Simulation summary

1. orthorhombic BeZnSe2 (Pmc21, No. 26), (010) face, film 19.8 angstroms in thickness: hybrid DFT (HSE06) surface energy per unit area 0.41 J m-2
2. CaSn2 (R-3m): DFT (PBEsol) heat of formation -0.50 eV/atom
3. antiperovskite Co3PdN, neutral vacant Pd site (Va_{Pd}), 40-site supercell: mBEEF average DOS within approximately ±0.4 eV of the Fermi level 0.605 states/eV per atom, spin polarization near the Fermi level -69.72 %, net spin magnetic moment per cell 44.3 μB, largest local magnetic moment (spin contribution) 1.823 μB
4. hexagonal BaSi4O9 (P-6c2, No. 188), Si-site Zn (Zn_{Si}) (6-fold site), site fraction 1/8: PBEsol+U net spin magnetic moment per cell 1.998 μB, largest local magnetic moment (spin contribution) 0.194 μB
5. monoclinic SrSn4 (C2/c, No. 15), Sn-site Sb (Sb_{Sn}) (11-fold site), site fraction 1/24: DFT (PBEsol) average DOS within approximately ±0.4 eV of the Fermi level 0.471 states/eV per atom
6. α-cristobalite GeO2 (P41212), P substituting for O, 1 in 16: vdW-DF-cx (remark: doubtful: it includes the strain energy of another functional's geometry) substitution energy E_sub 4.37 eV
7. ScTiIr (Pnma), (001) surface, 7.7 Å film: hybrid DFT (HSE06) work function Φ 3.15 eV
8. orthorhombic SrLa7 (Immm, No. 71): DFT (PBEsol) bulk elastic modulus 24 GPa
9. orthorhombic CsNpCuS3 (Cmcm, No. 63): PBEsol+SOC magnetic moment per atom 0.44 μB/atom
10. tetragonal Mg4CuO5 (I4/mmm, No. 139), (110) face, film 4.2 angstroms in thickness: SevenNet-0 (machine-learned potential) surface energy per unit area 0.75 J m-2
11. Pd2InAl, (110) film, about 9 Å thick: rMS-RPBEl calculated band gap 0.00 eV
12. MgRuCoSi (F-43m), (110) surface, 8.2 Å film: HISS (remark: doubtful: it includes the strain energy of another functional's geometry) surface energy per unit area 2.19 J m-2